Formula, Space group, Functional, avg. distance from Zn to its 5 NNs [Å], avg. distance from Mg to its 5 NNs [Å]
ZnMg5Si2O10, #12, PBE, 2.189, 2.106